* single-layer GaTe on a Pt (100) electrode: r2SCAN+rVV10 unrelaxed work of separation 1.56 J/m², spacing 2.31 Å, work function of the contact 5.82 eV, change of vacuum level on adding the sheet -1.35 eV
* hexagonal LiPd (0001) on top of trigonal GaPO4 (10-10), lattice match 3: r2SCAN+rVV10 (remark: this method failed a lab check: work of separation) work of separation 1.88 J/m²
* bcc Na (111) on top of orthorhombic ZrPtGe (101): r2SCAN+rVV10 work of separation 1.48 J/m², shortest distance across 2.78 Å, contact potential -1.96 eV
* Im-3m V(110) on P-3m1 Nd2O2Se(01-11): r2SCAN+rVV10 with HSE06 band edges (remark: this method failed a lab check: a barrier's change between two metals on one substrate; 4f levels left out) electron barrier 0.535 eV, hole barrier 2.45 eV
* AlRu on amorphous Al2O3: r2SCAN (remark: a learned potential made the glass) work function of the parted electrode 4.15 eV, unrelaxed work of separation 1.89 J/m²
* film of orthorhombic CuTe (001) on α-B6O (10-11): r2SCAN+rVV10 with HSE06 band edges (remark: this method failed a lab check: a barrier's change between two metals on one substrate) electron barrier 1.65 eV, hole barrier 1.15 eV
* PtTeSe on ZrNBr: HSE06 with r2SCAN's spin-orbit shift calculated lower sheet's gap 2.58 eV, calculated upper sheet's gap 1.13 eV
* cubic AcH2 (110) on top of tetragonal CuAlSe2 (101): r2SCAN+rVV10 shortest distance across 1.59 Å, interface dipole -2.37 eV
* monolayer HfSe2 on Sb(0001): r2SCAN+rVV10 with HSE06 band edges (remark: this method failed a lab check: a barrier's change between two contacts, against spectra) electron barrier 0.209 eV, hole barrier 0.927 eV
* (211)-oriented Ti8W7 surface (P42/mnm, #136): r2SCAN work function 3.47 eV
* Ga (010)/YVO4 (100): r2SCAN+rVV10 with HSE06 band edges electron barrier 0.335 eV
* Cu(111) on SiO2(0001) (quartz structure): r2SCAN+rVV10 spacing 3.03 Å
* TiSi2 (001) (Fddd) on top of trigonal CaMg2As2 (10-11): r2SCAN+rVV10 (remark: this method failed a lab check: work of separation) work of separation 1.05 J/m²
* BaCdS2 (Pnma, #62): HSE06 calculated band gap 2.64 eV
* Im-3m Nb(110) on R-3m Bi2Se3(0001): r2SCAN+rVV10 shortest distance across 2.53 Å, interface dipole -0.343 eV
* film of hexagonal Mo2GaC (0001) on tetragonal ZrO2 (101), lattice match 2: r2SCAN+rVV10 with HSE06 band edges (remark: this method failed a lab check: a barrier's change between two metals on one substrate) electron barrier 1.90 eV, hole barrier 3.79 eV
* orthorhombic La3TaO7 (100) on top of orthorhombic Bi2SiO5 (100): r2SCAN+rVV10 work of separation 1.30 J/m², shortest distance across 2.07 Å, interface dipole -1.64 eV
* In0.25Ga0.75N/In0.0625Al0.25Ga0.6875N on GaN(10−10): HSE06+SOC electron barrier from the first layer into the second 0.687 eV, calculated first layer's gap 2.43 eV, calculated second layer's gap 3.46 eV
* antifluorite Mg2Si (111) on top of hexagonal BeO (10-10): r2SCAN+rVV10 work of separation 0.603 J/m², shortest distance across 2.18 Å, interface dipole 0.356 eV
* Pnma P2O5(100) on Fm-3m Rb2Te(110): r2SCAN+rVV10 with HSE06 band edges valence offset (film less substrate) -6.36 eV, conduction offset (film less substrate) -1.27 eV
* P63/mmc MoS2(0001) on I4/mmm BaO2(001): r2SCAN+rVV10 work of separation 0.408 J/m², shortest distance across 2.98 Å, interface dipole 0.298 eV
* cubic Co2MnSi (110) on top of CsCl-type NdCd (110), lattice match 3: r2SCAN+rVV10 work of separation 2.75 J/m², shortest distance across 2.64 Å, contact potential 1.26 eV
* rhombohedral NaTlO2 (10-14)/tetragonal Na2HgO2 (001) heterostructure: r2SCAN+rVV10 with HSE06 band edges valence offset (film less substrate) -0.0588 eV, conduction offset (film less substrate) -1.02 eV
* film of fcc Ag (111) on cubic SrN2O6 (111): r2SCAN+rVV10 with HSE06 band edges (remark: this method failed a lab check: a barrier's change between two metals on one substrate) electron barrier 0.686 eV, hole barrier 5.10 eV